1. monoclinic Bi3SbSe2Te4 (space group Pm, monoclinic), (010) biaxial strain, ε = +2%: HSE06+D3 volume per atom 33 Å3/atom
2. monoclinic Sn2CuAg2 (space group C2/m, monoclinic): r²SCAN volume per atom 20 Å3/atom